First-principles data

r²SCAN gives Y4Ru3Rh (P4/mmm, no. 123) an interband ε2 (3 eV) of 9.4 and an interband ε2 (5 eV) of 10.
r²SCAN predicts that ScMgZn (P-62m, no. 189) has an interband ε2 (3 eV) of 7.2 and an interband ε2 (5 eV) of 10.
r²SCAN gives La3Ir2 (P-3m1, no. 164) an interband ε2 (3 eV) of 17 and an interband ε2 (5 eV) of 11.
r²SCAN predicts that Y2PdPtAl4 (Amm2, no. 38) has an interband ε2 (0.5 eV) of 36, an interband ε2 (0.75 eV) of 29, an interband ε2 (1 eV) of 19, an interband ε2 (1.25 eV) of 17, an interband ε2 (1.5 eV) of 27 and an interband ε2 (2 eV) of 20.